ωB97M-V//ωB97X-D3(BJ) run on the gas-phase ion-pair formation e⁻ + TiCp(OMe)2 → TiCp(OMe)⁺ + OCH3⁻ + e⁻ (remark: not checked against measurements) finished: Eth (thermochemical, 0 K) = 8.82 eV